Task: estimate the r2SCAN meta-GGA result for Sc5Ge3 (P63/mcm).
Answer: lattice vibrational free energy at 50 K 34 meV atom⁻¹, lattice vibrational free energy at 100 K 31 meV atom⁻¹, lattice vibrational free energy at 200 K 15 meV atom⁻¹, lattice vibrational free energy at 298 K -11 meV atom⁻¹, lattice vibrational free energy at 600 K -136 meV atom⁻¹ and lattice vibrational free energy at 1000 K -360 meV atom⁻¹

Q: What does r2SCAN+rVV10 give for BaAu$_2$SiSe$_3$S (P1)?
A: The lattice vibrational free energy at 50 K is 28 meV atom⁻¹, the lattice vibrational free energy at 100 K is 21 meV atom⁻¹, the lattice vibrational free energy at 200 K is -6 meV atom⁻¹, the lattice vibrational free energy at 298 K is -43 meV atom⁻¹, the lattice vibrational free energy at 600 K is -199 meV atom⁻¹ and the lattice vibrational free energy at 1000 K is -466 meV atom⁻¹.